formula	space group	system	theory	result
orthorhombic Pb2Sb2O7	No. 46	-	DFT (r2SCAN)	energy of formation -1.50 eV/atom
GaNi2Er2	No. 71	(001)-oriented surface	RPBE	adsorption energy of whole N2 in RPBE -0.30 eV
ZnCuAgI4	No. 82	-	DFT (r2SCAN)	net moment 0.00 μB/atom
HfO2: polar orthorhombic HfO2 with 3 O removed, in charge state +2, structure 221faf	-	-	our DFT code (PBEsol)	energy from the start 1.07 eV
GaSb (dopant: Zn, doping density: 10^20.15/cm³, growth: 700 °C at anion share 0.7)	-	-	VASP (PBEsol with hybrid band edges)	log10 of the holes per cm³ 20.15; log10 of the compensating charge per cm³ 17.38; supersaturation -0.156 eV
Ni3Ge with 6% Pt substituted for Ge	-	-	our DFT code (PBE)	antiphase boundary energy on the glide plane 358 mJ/m²; antiphase boundary energy on the cross-slip plane 144 mJ/m²; change of the lattice constant by the solute 0.624 %
LAU-type GeO2 at 202 K and 1 bar	-	10% Kr in Ar	VASP (PBE-TS)	selectivity 17.9
ordered AlSb0.5As0.5	No. 122	(110)-oriented surface	r2SCAN+rVV10	ionisation energy by the slab's functional 5.30 eV; electron affinity by the slab's functional 3.78 eV
Al2O3: α-Al2O3 with 1 C and 2 H added, structure 953a60	-	-	our DFT code (PBEsol)	energy from the start 0.17 eV
Ba2CuScO4	P4/mmm	-	hybrid DFT (HSE06)	calculated least direct gap 3.53 eV
Hg2RhU2	No. 139	-	DFT (r2SCAN)	volume 22.6 Å³/atom
hcp Tc	-	-	DFT (PBE)	energy of formation 0.00 eV/atom